crystal & method & remark & bond dissociation enthalpy, ΔH_298 [kJ mol⁻¹] \\
\hline
gas-phase reaction MoO(OtBu)4 → MoO(OtBu)3 + OtBu & r2SCAN-D4//PBE0-D3(BJ) & not checked against measurements & 254.6 \\